{"formula": "the aqueous reaction Si(CH3)2(OCH3)(CH2OC(O)(C(CH3)(=CH2))) + H2O → Si(OH)(CH3)2(CH2OC(O)(C(CH3)(=CH2))) + CH3OH", "case": "undissociated molecules at 1 mol/L in pure water, no explicit solvent", "xc": "DLPNO-CCSD(T)/CBS//B3LYP-D4 plus ωB97M-V/SMD solvation", "remark": "checked against only a few measurements", "reaction Gibbs energy Δ_rG at 25 °C [kJ/mol]": -9.4}
{"formula": "NH₃ + Ge(OH)₂(GeH₃)₂ reaction yielding GeH₄ + Ge(OH)₂(NH₂)(GeH₃) in water", "case": "undissociated species, c = 1 mol/L, pure H2O as implicit solvent only", "xc": "PBE0-D3(BJ)/SMD//B3LYP-D4", "remark": "checked against only a few measurements", "reaction Gibbs energy Δ_rG at 25 °C [kJ/mol]": 14.1}
{"formula": "the aqueous reaction SiF2(NH2)(NHSiH3) + H3PO4 → SiH3(NH2) + SiF2(NH2)(OP(O)(OH)2)", "case": "undissociated molecules at 1 mol/L in pure water, no explicit solvent", "xc": "LC-ωPBE-D3(BJ)/SMD//B3LYP-D4", "remark": "checked against only a few measurements", "reaction Gibbs energy Δ_rG at 25 °C [kJ/mol]": -17.1}
{"formula": "CH₃C(O)OOH + SiH₂F(GeH₃) reaction yielding CH₃COOH + SiHF(OH)(GeH₃) in water", "case": "undissociated species, c = 1 mol/L, pure H2O as implicit solvent only", "xc": "PBE0-D3(BJ)/SMD//B3LYP-D4", "remark": "checked against only a few measurements", "reaction Gibbs energy Δ_rG at 25 °C [kJ/mol]": -434.1}
{"formula": "SiF(CH₃)₂(OSiH₃) + HF reaction yielding SiF₂(CH₃)₂ + SiH₃(OH) in water", "case": "undissociated species, c = 1 mol/L, pure H2O as implicit solvent only", "xc": "DLPNO-CCSD(T)/CBS//B3LYP-D4 plus ωB97M-V/SMD solvation", "remark": "checked against only a few measurements; the continuum hydrates HF too weakly", "reaction Gibbs energy Δ_rG at 25 °C [kJ/mol]": -29.8}
{"formula": "HF + Si(OH)₂(CH₂SiH₃)₂ reaction yielding SiH₃(CH₃) + SiF(OH)₂(CH₂SiH₃) in water", "case": "undissociated species, c = 1 mol/L, pure H2O as implicit solvent only", "xc": "ωB97M-V/SMD//B3LYP-D4", "remark": "checked against only a few measurements; the continuum hydrates HF too weakly", "reaction Gibbs energy Δ_rG at 25 °C [kJ/mol]": -137.1, "ΔE_rxn (electronic) [kJ/mol]": -128.8}
{"formula": "HF + SiH₃(NHSiH₃) reaction yielding SiH₃F + SiH₃(NH₂) in water", "case": "undissociated species, c = 1 mol/L, pure H2O as implicit solvent only", "xc": "r2SCAN-D4/SMD//B3LYP-D4", "remark": "checked against only a few measurements; the continuum hydrates HF too weakly", "reaction Gibbs energy Δ_rG at 25 °C [kJ/mol]": -65.0}
{"formula": "HF + GaCl₂(NH₂)(H₂O) reaction yielding NH₃ + GaFCl₂(H₂O) in water", "case": "undissociated species, c = 1 mol/L, pure H2O as implicit solvent only", "xc": "r2SCAN-D4/SMD//B3LYP-D4", "remark": "checked against only a few measurements; the continuum hydrates HF too weakly", "reaction Gibbs energy Δ_rG at 25 °C [kJ/mol]": 14.7}